DFT results

r2SCAN on HSE06 geometries run on sinoite (disilicon dinitride oxide), Mn(Si) center, charge -1, spin 2, about C1 symmetry, nucleus: Mn with 1 O at 1.81 Å and 3 N at 1.87 to 1.96 Å, part of the defect and with the most spin (remark: not checked against measurements) finished: nuclear quadrupole coupling constant of ⁵⁵Mn = -29.3 MHz
PBEsol on HSE06 geometries run on HfZrO4 [Pc], Mn on Hf's site, polar orthorhombic phase, Hf and Zr in alternate (001) planes, charge 0, spin 3/2, about C1 symmetry, nucleus: Mn with 6 O at 1.85 to 2.06 Å, part of the defect and with the most spin (remark: not checked against measurements) finished: nuclear quadrupole coupling constant of ⁵⁵Mn = 7.82 MHz